r²SCAN+rVV10 predicts that rhombohedral ZnIn2S4 in R3m has a rigidity modulus of 21 GPa and an E-modulus of 55 GPa.

r²SCAN predicts that TiTe5 in Cmcm has an a-axis plasma frequency of 2.79 eV, an intraband plasma frequency for b-axis polarisation of 0.36 eV, a c-axis plasma energy ħω_p of 2.91 eV and a mean in-plane plasma energy ħω_p from r²SCAN of 2.85 eV.